DFT results

* Si2H6(ads) → SiH3SiH2(ads) + H(ads) on acetylacetonate-covered Ir(211) (1.6 ligands/nm²), 1.82 nm² cell, acac: acetylacetonate: r2SCAN+rVV10//rev-vdW-DF2 (remark: the same calculation in rev-vdW-DF2 missed its lab check on clean surfaces' barriers; the layer has a lower arrangement that the search missed; the search may have missed a lower arrangement of the layer; the saddle is mainly another motion than the bond's breaking; a reactant or product has no intact minimum) transition-state energy relative to the gas-phase reactant -0.57 eV
* reaction Mo(PhEt)2* → Mo(PhEt)* + PhEt* on Mo(110) precovered with 4.6 O per nm², 1.75 nm² cell, PhEt: ethylbenzene: RPBE//rev-vdW-DF2 (remark: the path may rise further; any barrier to entering the layer is left out; only an estimate, as no saddle converged) transition-state energy relative to the gas-phase reactant 1.49 eV
* the reaction Ru(acac)2(CO)2* → Ru(acac)(CO)2* + acac* on Ru(10-15) precovered with 1.2 acac per nm², 1.69 nm² cell, acac: acetylacetonate: RPBE//rev-vdW-DF2 (remark: DFT didn't follow the whole path; the top lies below the separated reactants or products) transition-state energy relative to the gas-phase reactant 1.39 eV
* reaction Ti(N(CH3)2)2Cl2* → Ti(N(CH3)2)Cl2* + N(CH3)2* on Al-terminated Al3Ti(110) precovered with 5.0 C2H5 per nm², surface cell area 1.4 nm²: RPBE//rev-vdW-DF2 (remark: the barrier may be too high, as the path starts above the reactants' lowest state; the saddle has no imaginary mode on a rigid slab; the program warned about an electronic state; the layer rearranges into a higher form than its reference, and a lower one may exist) transition-state energy relative to the gas-phase reactant 4.29 eV
* the reaction SiH3N(CH3)2* → N(CH3)2* + SiH3* on Ni-terminated δ-Ni2Si(100) (axes b < a < c) precovered with 5.7 Cl per nm², 1.05 nm² cell: rev-vdW-DF2 (remark: this method missed its lab check on clean surfaces' barriers; the layer rearranges into a higher form than its reference, and a lower one may exist) transition-state energy relative to the gas-phase reactant -1.00 eV, transition-state energy relative to that on the clean surface, both referenced to the gas phase 0.36 eV
* hfac (hexafluoroacetylacetonate) H-loss step Rh(hfac)(CO)2* → Rh(CF3C(O)CC(CF3)O)(CO)2* + H* on Rh(111) precovered with 11.4 Al per nm², 1.57 nm² cell, hfac: hexafluoroacetylacetonate: r2SCAN+rVV10//rev-vdW-DF2 (remark: the same calculation in rev-vdW-DF2 missed its lab check on clean surfaces' barriers; the layer has a lower arrangement that the search missed; the surface itself rearranges; the layer rearranges into a higher form than its reference, and a lower one may exist; the search may have missed a lower arrangement of the layer; the slab's lower magnetic state isn't used) transition-state energy relative to the gas-phase reactant -3.78 eV
* reaction Cu(hfac)2* → Cu(hfac)* + hfac* on Al-terminated θ-CuAl2(001) precovered with 21.9 Cu per nm², 1.83 nm² cell, hfac: hexafluoroacetylacetonate: r2SCAN+rVV10//rev-vdW-DF2 (remark: the same calculation in rev-vdW-DF2 missed its lab check on clean surfaces' barriers; the surface itself rearranges; counts from the reactant's rearranged layer; the layer is metastable; only an estimate, as no saddle converged) transition-state energy relative to the gas-phase reactant -3.92 eV
* dissociation of adsorbed SiH2Cl2 into adsorbed SiH2Cl and adsorbed Cl on the Si-terminated (10-12) surface of NbSi2 precovered with 9.1 Cl per nm², surface cell area 1.53 nm²: r2SCAN+rVV10//rev-vdW-DF2 (remark: the same calculation in rev-vdW-DF2 missed its lab check on clean surfaces' barriers; the layer has a lower arrangement that the search missed; the surface itself rearranges; counts from the reactant's rearranged layer; the top may be too high, as its layer is in a higher form than the reactant's; the search may have missed a lower arrangement of the layer; may include a further rebuilding of the surface; any barrier to entering the layer is left out; only an estimate, as no saddle converged) transition-state energy relative to the gas-phase reactant 1.60 eV
* reaction Ti(N(CH3)2)3(Cp)* → Ti(N(CH3)2)2(Cp)* + N(CH3)2* on Si/Ti-terminated C54-TiSi2(131) (axes a < b < c): r2SCAN+rVV10//rev-vdW-DF2 (remark: the same calculation in rev-vdW-DF2 missed its lab check) transition-state energy relative to the gas-phase reactant -1.07 eV
* reaction NiCp(NO)* → Ni(Cp)* + NO* on Ni/Si-terminated NiSi(111) precovered with 2.6 N(CH3)2 per nm², surface cell area 1.16 nm²: r2SCAN+rVV10//rev-vdW-DF2 (remark: the same calculation in rev-vdW-DF2 missed its lab check on clean surfaces' barriers; the layer rearranges into a higher form than its reference, and a lower one may exist) transition-state energy relative to the gas-phase reactant -1.76 eV, transition-state energy relative to that on the clean surface, both referenced to the gas phase 1.14 eV
* dissociation of adsorbed Si3H8 into adsorbed SiH3SiHSiH3 and H on Cl-covered, Si-terminated tetragonal MoSi2(112) (8.1 Cl nm⁻²), surface cell area 1.24 nm²: rev-vdW-DF2 (remark: this method missed its lab check on clean surfaces' barriers; the layer has a lower arrangement that the search missed; the surface itself rearranges; the layer rearranges into a higher form than its reference, and a lower one may exist; may include a further rebuilding of the surface) transition-state energy relative to the gas-phase reactant 1.39 eV, transition-state energy relative to that on the clean surface, both referenced to the gas phase 1.56 eV
* reaction Ru(dmbd)(CO)3* → Ru(CH3C(CH2)C(CH2)CH2)(CO)3* + H* on Al-terminated RuAl(100) precovered with 6.2 CH3 per nm², 1.61 nm² cell, dmbd: 2,3-dimethylbutadiene: RPBE//rev-vdW-DF2 (remark: the barrier may be too high, as the path starts above the reactants' lowest state) transition-state energy relative to the gas-phase reactant 4.83 eV